Calculated properties

r²SCAN predicts that a (112̄0)-oriented surface of Y₂CF₂ (P3̄m1, #164) (9.1 Å thick film) has a VBM depth below vacuum of 2.99 eV.
vdW-DF-C09 gives a neutral Zr vacancy defect in a sheet of HfZrSSe₃ (periodic cell with 48 atoms) a VBM depth below vacuum of 6.07 eV.
r²SCAN gives a (001)-oriented surface of Ge₂Si₃ (C2/c, #15) (hydrogen-terminated film, 15.5 Å thick) a VBM depth below vacuum of 4.75 eV.
r²SCAN gives a (110)-oriented surface of SrPbSe₂ (P4/mmm, #123) (18.4 Å thick film) a VBM depth below vacuum of 4.38 eV.
r²SCAN gives the (11-20) surface of Ac2S2Te (P-3m1) (7.3 Å film) a VBM depth below vacuum of 4.16 eV.
GGA-PBEsol predicts that the (100) surface of AgIn2SbTe2 (Cmc21) (13.7 Å film) has a VBM depth below vacuum of 4.42 eV.
GGA-PBEsol predicts that the (11-20) surface of Al2B3P4As (R3m) (3.5 Å film) has a VBM depth below vacuum of 5.35 eV.
HSE predicts that the (11-20) surface of HgGe2S2 (R-3m) (5.4 Å film) has a VBM depth below vacuum of 5.32 eV.
MS2 predicts that a sheet of LiO2Cl has a VBM depth below vacuum of 5.43 eV.
Experiment gives CdTe (F-43m) an ionisation energy of 5.8 eV. r2SCAN+rVV10 gives a (101̄0)-oriented surface of hexagonal CdTe (4.0 Å thick film) a VBM depth below vacuum of 5.57 eV.
HSE gives a (010)-oriented surface of Cd₂Zn₃S₅ (Cm, #8) (5.8 Å thick film) a VBM depth below vacuum of 6.58 eV.
r²SCAN predicts that a (110)-oriented surface of M-YTaO₄ (C2/c, #15) (14.2 Å thick film) has a VBM depth below vacuum of 5.51 eV.
GGA-PBEsol predicts that a (112̄0)-oriented surface of Pb₂CGe (R3m, #160) (4.0 Å thick film) has a VBM depth below vacuum of 4.46 eV.
r2SCAN+SOC predicts that the (100) surface of TlSe-type KInS2 (I4/mcm) (15.4 Å film) has a VBM depth below vacuum of 6.32 eV.
WC gives a sheet of NbS2Br2 a VBM depth below vacuum of 5.62 eV.
GGA-PBEsol gives the (010) surface of SbGaS2Te (Cc) (9.3 Å film) a VBM depth below vacuum of 5.45 eV.